DFT results

Task: estimate the ωB97M-V//ωB97X-D3(BJ) result for the exchange reaction IrCl(CO)3(g) + Si2H6(g) → IrH(CO)3(g) + SiH3SiH2Cl(g).
Answer: Eckart tunneling factor at the highest transition state (100 °C) 1, Eckart tunneling factor at the highest transition state (200 °C) 1, Eckart tunneling factor at the highest transition state (300 °C) 1 and Eckart tunneling factor at the highest transition state (400 °C) 1